DFT results

monoclinic La2Ru2Si2C (C2/m, no. 12) by r2SCAN meta-GGA → states at the Fermi level per eV per atom of its element (La 5d) 0.46, states at the Fermi level per eV per atom of its element (La 4f) 0.064, states at the Fermi level per eV per atom of its element (Ru 4d) 0.40, states at the Fermi level per eV per atom of its element (Si 3p) 0.24, states at the Fermi level per eV per atom of its element (C 2p) 0.12
rhombohedral intermetallic HfTi2Zn9 (R-3m, no. 166) by r2SCAN meta-GGA → mean Bader basin volume (Hf) 17.0 Å³, mean Bader basin volume (Ti) 12.7 Å³, mean Bader basin volume (Zn) 15.2 Å³